Simulation summary

formula & symmetry & theory & computed smallest direct gap [eV] \\
\hline
NbScSr$_2$O$_6$ & R$\bar{3}$, No. 148 & PBEsol & 3.189 \\